{"compound": "wurtzite GaN with Sc on 29.2% of the cation sites", "system": "stress-free, one quasi-random Ga34Sc14N48 cell, uniform polarization reversal through the layered hexagonal structure", "method": "HSE06 on r2SCAN+rVV10 geometries", "calculated band gap (at the transition state) [eV]": 2.9}
{"compound": "anatase TiO₂:Ge (4 Ge_Ti per 8 f.u.)", "system": "one quasi-random cell, stress-free, space group P2221", "method": "HSE06 on r2SCAN+rVV10 geometries", "remark": "not checked against measurements", "calculated band gap [eV]": 3.9}
{"compound": "wurtzite GaN with Zn on 16.7% of the cation sites and Ta on 8.33% of the cation sites", "system": "stress-free, one quasi-random Ga36Zn8Ta4N48 cell", "method": "HSE", "remark": "this method missed its lab check", "calculated band gap (counting any defect levels) [eV]": 2.6}
{"compound": "Al-doped SrTiO₃ perovskite with 1 Al on Ti sites and 1 interstitial hydrogen per 4 f.u.", "system": "lowest arrangement found, stress-free, space group P1", "method": "HSE06 on r2SCAN+rVV10 geometries", "remark": "not checked against measurements", "calculated band gap [eV]": 3.2}